Calculated properties

As measured, unstrained CaCl2 (Pnnm) has a band gap of 10.5 eV (single crystal, XPS and quantum yield). CaCl2 [R-3m] (same cell size and shape as CdCl2) was studied in HSE06@PBE, where its theoretical E_g^dir equals 7.366 eV.
Mg4SnGeSi2N8 [P1] (under uniaxial strain of +2.25% in the [100] direction) was studied in DFT-PBE, where its theoretical E_g^dir equals 2.705 eV.
Within rev-vdW-DF2, CdSnO2 [P4mm] (same cell size and shape as CaSnO2) is found to have a theoretical E_g^dir of 1.144 eV.
Within rSCAN, YCl3 [P63/m] (under uniaxial strain of -1.6% in the [0001] direction) is found to have a theoretical E_g^dir of 4.421 eV.